First-principles data

formula	system	functional	remark	result
β-silicon carbide	carbon vacancy (V(C)), 3C polytype, charge +1, spin 1/2, about Cs symmetry, nucleus: Si with 4 C at 1.88 to 1.89 Å, 3.03 Å from the atom with the most spin, mean of 4 alike	r2SCAN on HSE06 geometries	the isotropic part lacks core polarization	isotropic ²⁹Si hyperfine coupling a -11.4 MHz; axial ²⁹Si hyperfine coupling b (A∥ = a + 2b) -1.36 MHz
pristine W(110)	reaction [C5H7O2]* + HfCp2Cl2 → Cl* + [C5H7O2]Hf(C5H5)2Cl* (HfCp2Cl2 = dichlorobis(cyclopentadienyl)hafnium) at a full inhibitor layer of acetylacetone (enol) (bound by Hacac → C5H7O2* + ½ H2; 2.7 per nm²), 1.48 nm² cell	optB88-vdW//r2SCAN+rVV10	not checked against measurements	reaction energy (from the separated reactants to the adsorbed products) 0.00 eV
underdense amorphous InGaZnO4 of density 5.53 g/cm³	Zn atom (neighbours O at 1.94, 1.99 and 2.02 Å; H at 1.65 Å; nearest metal Zn at 2.92 Å; 1.65 Å from the defect) at interstitial H (charge -1; as H on metal; nearest metals Zn at 1.7 Å, Zn at 1.7 Å, Ga at 3.3 Å, Zn at 3.5 Å and In at 3.7 Å)	LAK on r2SCAN geometries	such values missed their lab check; a learned potential made the glass; usually not the lowest form at this charge	quadrupole coupling C_Q of ⁶⁷Zn -10.8 MHz; field-gradient asymmetry η 0.61
methylated amorphous SiO2 with 2.8 × 10¹⁴ Si-CH3/cm² and 1.4 × 10¹⁴ OH/cm² (SiOCH model)	reaction O-H* + HfCl4 → O-HfCl3* + HCl at a full inhibitor layer of butylphosphonic acid (bound by BuPO3H2 + OH* → PC4H10O3* + H2O; 0.7 per nm²), 1.45 nm² cell, gas at 10 Pa	transition-state theory on rev-vdW-DF2//r2SCAN+rVV10	not checked against measurements; one patch of a glass that a learned potential made; the slab may have a lower form; with estimated vibrations	log10 of the rate constant of the reaction from the adsorbed state in s⁻¹ (250 °C) -3.3